With optB86b-vdW on r2SCAN geometries, we obtain for Zn migration by the vacancy mechanism in TiB2 (P6/mmm) (on Ti's site, paired with a vacancy of Ti) (remark: not checked against measurements; an upper bound; activation energies built on it missed their lab check) a migration energy in the (001) plane of 5.04 eV, an upper bound on the migration barrier for three-dimensional diffusion of 8.64 eV and an energy of the highest solute–vacancy exchange transition state above the lowest-energy solute–vacancy pair of 0.58 eV.
With PBEsol on r2SCAN geometries, we obtain for vacancy-mediated Os diffusion in Ni₂Al₃ (P3̄m1, trigonal) (on the Al sublattice, in a pair with one Al vacancy) (remark: not checked against measurements; activation energies built on it missed their lab check) a migration energy in the (001) plane of 1.54 eV, an upper bound on the migration barrier for three-dimensional diffusion of 1.61 eV and an energy of the highest solute–vacancy exchange transition state above the lowest-energy solute–vacancy pair of 1.54 eV.
Calculations on diffusion of the interstitial H along the coincidence interface of Si-terminated CoSi2(111) with two sheets of graphene (lattice-matched at 3:7 surface cells with a 10.9° twist, mismatch strain of 0.1% and 0.1% taken up by graphene) with RPBE+D4 (remark: the same calculation in r2SCAN missed its lab check; an idealized interface) yield a migration barrier along [1̄01] of 0.70 eV, a migration barrier along [12̄1] of 0.70 eV, a lowest-direction migration energy relative to bulk of 0.36 eV and a migration barrier in the easiest direction minus the bulk's, plus the segregation energy of -0.89 eV.
Calculations on Ge hopping between interstitial positions in NbN (niobium(III) nitride) (P6̄m2, hexagonal) with optB86b-vdW on r2SCAN geometries (remark: not checked against measurements) yield a migration energy in the (001) plane of 2.41 eV, an upper bound on the migration barrier for three-dimensional diffusion of 3.72 eV, a formation energy of the highest transition state for Ge migration, referenced to bulk Ge of 11.80 eV, an E_int − E_min, with E_int for the true interstitial and E_min for the lowest-energy form, on a host site of 1.74 eV and a diffusion barrier between interstitial sites, excluding paths that rest on a host atom's site of 1.81 eV.
With rev-vdW-DF2, we obtain for diffusion of the interstitial O along the coincidence interface of Pnma NiSi(010) with two sheets of graphene (lattice-matched at 4:21 surface cells with a 12.6° twist, mismatch strain of 2.4% and 1% taken up by graphene) (remark: the same calculation in r2SCAN missed its lab check; an idealized interface) a migration barrier along [100] of 1.77 eV and a migration barrier along [001̄] of 1.77 eV.
Calculations on Cd migration by the interstitial mechanism in HfN (Fm-3m) with optB86b-vdW on r2SCAN geometries (remark: not checked against measurements) yield a migration energy for three-dimensional diffusion of 2.66 eV, a formation energy of the highest transition state for Cd migration, referenced to bulk Cd of 14.79 eV, an E_int − E_min, with E_int for the true interstitial and E_min for the lowest-energy form, on a host site of 2.01 eV and a diffusion barrier between interstitial sites, excluding paths that rest on a host atom's site of 0.64 eV.
With RPBE on r2SCAN geometries, we obtain for Ge hopping between interstitial positions in MoN (molybdenum mononitride) (Pnma, orthorhombic) (setting with b shortest and a longest) (remark: not checked against measurements; the perfect host can distort, which makes this less sure) a migration energy along [010] of 2.95 eV, a migration energy in the (100) plane of 3.01 eV, an upper bound on the migration barrier for three-dimensional diffusion of 3.39 eV, a formation energy of the highest transition state for Ge migration, referenced to bulk Ge of 9.61 eV, an E_int − E_min, with E_int for the true interstitial and E_min for the lowest-energy form, on a host site of 2.00 eV and a diffusion barrier between interstitial sites, excluding paths that rest on a host atom's site of 2.97 eV.
Calculations on vacancy-mediated Sb diffusion in Mo₃Al (Pm3̄n, cubic) (starting from Sb_Mo + V_Mo, lowest-energy pair with Sb moved to the Al site) with PBEsol on r2SCAN geometries (remark: not checked against measurements; an upper bound; activation energies built on it missed their lab check) yield a migration energy for three-dimensional diffusion of 3.79 eV and an energy of the highest solute–vacancy exchange transition state above the lowest-energy solute–vacancy pair of 1.98 eV.
Calculations on vacancy-mediated Y diffusion in Ti₂CN (I4₁/amd, tetragonal) (ordered alloy, substitutional on the Ti site, paired with a Ti vacancy) with r2SCAN (remark: not checked against measurements; activation energies built on it missed their lab check) yield a migration energy for three-dimensional diffusion of 4.37 eV and an energy of the highest solute–vacancy exchange transition state above the lowest-energy solute–vacancy pair of 4.16 eV.
Calculations on vacancy-mediated Sn diffusion in TaB₂ (tantalum diboride) (P6/mmm, hexagonal) (on the Ta sublattice, in a pair with one Ta vacancy) with RPBE on r2SCAN geometries (remark: not checked against measurements; activation energies built on it missed their lab check) yield a migration energy in the (001) plane of 4.87 eV, an upper bound on the migration barrier for three-dimensional diffusion of 7.42 eV and an energy of the highest solute–vacancy exchange transition state above the lowest-energy solute–vacancy pair of 1.05 eV.
With optB86b-vdW on r2SCAN geometries, we obtain for vacancy-mediated Ir diffusion in Ru (elemental ruthenium) (P6₃/mmc, hexagonal) (on the Ru sublattice, in a pair with one Ru vacancy) (remark: not checked against measurements) a migration energy in the (001) plane of 2.50 eV, an upper bound on the migration barrier for three-dimensional diffusion of 2.59 eV, an energy of the highest solute–vacancy exchange transition state above the lowest-energy solute–vacancy pair of 2.50 eV and a binding energy of the solute–vacancy pair (positive values mean binding) of 0.10 eV.
With PBEsol, we obtain for diffusion of the interstitial H along the coincidence interface of tetragonal MoSi2(110) with Si-terminated 3C-SiC(111) (matched at 4:9 surface cells, rotated by 0.1°, SiC strained by -2% and -2.3%) (remark: the same calculation in r2SCAN missed its lab check; an idealized interface) a migration barrier along [1̄11] of 1.10 eV, an in-plane hopping barrier perpendicular to [1̄11] of 1.10 eV, a lowest-direction migration energy relative to bulk of 0.68 eV and a migration barrier in the easiest direction minus the bulk's, plus the segregation energy of -0.49 eV.
Calculations on Sb migration by the interstitial mechanism in ZrSi2 (Cmcm) (axes c < a < b) with PBEsol on r2SCAN geometries (remark: not checked against measurements) yield a migration energy in the (010) plane of 2.14 eV, an upper bound on the migration barrier for three-dimensional diffusion of 3.40 eV and a formation energy of the highest transition state for Sb migration, referenced to bulk Sb of 6.18 eV.
With r2SCAN, we obtain for Pd migration by the interstitial mechanism in Ta2C (P-3m1) (remark: not checked against measurements) a migration energy in the (001) plane of 3.38 eV, an upper bound on the migration barrier for three-dimensional diffusion of 3.96 eV and a formation energy of the highest transition state for Pd migration, referenced to bulk Pd of 9.26 eV.
Calculations on Zn migration by the interstitial mechanism in ZrB2 (P6/mmm) with PBEsol on r2SCAN geometries (remark: not checked against measurements) yield a migration energy along [001] of 3.26 eV, an upper bound on the migration barrier for three-dimensional diffusion of 3.27 eV, an E_int − E_min, with E_int for the true interstitial and E_min for the lowest-energy form, on a host site of 3.05 eV and a diffusion barrier between interstitial sites, excluding paths that rest on a host atom's site of 0.21 eV.
With PBEsol, we obtain for Ti hopping between interstitial positions in alpha-quartz germanium oxide (P3₁21, trigonal) (path: the lowest for long-range travel along one line, charge +4) (remark: not checked against measurements) a migration barrier of 1.13 eV.